DFT results

crystal & symmetry & theory & frequency of the lowest Γ-point optical mode (negative values denote imaginary frequencies) [cm-1] & average κ$_{L}$ at 300 K [W/(m K)] & phonon thermal conductivity κ$_{ph}$ in the plane normal to c at 300 K [W/(m K)] & lattice thermal conductivity parallel to c (300 K) [W/(m K)] & average κ$_{L}$ at 300 K (isotopically pure) [W/(m K)] \\
\hline
Al$_{2}$GaInO$_{6}$ & R-3 & PET-OMAD-S (machine-learned potential) & 118.6 & 8.568 & 9.337 & 7.030 & 8.590 \\